DFT results

Experimentally, Ga0.25Al0.75As (alloy, F-43m) has a band gap of 2.0 eV (300 K, indirect, Schottky barrier photoresponse). We ran DFT-PBEsol on GaAl3As4 (Pmm2, no. 25) and found that its calculated bandgap energy is 1.3 eV.